crystal, symmetry, system, theory, result
Zr₄C₃N, P4/mmm, -, vdW-DF-cx, mean density of states in a window of roughly ±0.2 eV centred on EF 0.215 states/eV per atom
TiRuNiAl, F-43m, -, LDA, mean density of states in a window of roughly ±0.2 eV centred on EF 0.742 states/eV per atom; mean magnitude of the group velocity on the Fermi surface 3.280 10⁵ m/s
YScCSe, P3̄m1, -, BEEF-vdW, mean density of states in a window of roughly ±0.2 eV centred on EF 0.066 states/eV per atom
Sc₂BiAs, R3̄m, -, PBEsol, mean density of states in a window of roughly ±0.2 eV centred on EF 0.273 states/eV per atom; mean magnitude of the group velocity on the Fermi surface 5.713 10⁵ m/s; Voigt–Reuss–Hill shear modulus 39.06 GPa; VRH Young's modulus 100.4 GPa; single-crystal elastic constant C11 123.3 GPa; single-crystal elastic constant C12 45.88 GPa
Ru3Ni, Pmm2, -, r2SCAN, mean density of states in a window of roughly ±0.2 eV centred on EF 0.974 states/eV per atom; mean magnitude of the group velocity on the Fermi surface 3.672 10⁵ m/s; direction-averaged Drude plasma frequency 5.985 eV; orientationally averaged ρλ figure of merit 6.380 10⁻¹⁶ Ω m²
Pt₅Au, P4/mmm, -, r2SCAN, mean density of states in a window of roughly ±0.2 eV centred on EF 1.386 states/eV per atom
CrB-type ScSi, Cmcm, "-3% uniaxial strain along [010], other dimensions held", AM05, mean density of states in a window of roughly ±0.2 eV centred on EF 0.522 states/eV per atom; mean magnitude of the group velocity on the Fermi surface 4.300 10⁵ m/s
ZrZnGa₂, P4/mmm, under 1.5 GPa, HSE06, mean density of states in a window of roughly ±0.2 eV centred on EF 0.217 states/eV per atom; mean magnitude of the group velocity on the Fermi surface 9.793 10⁵ m/s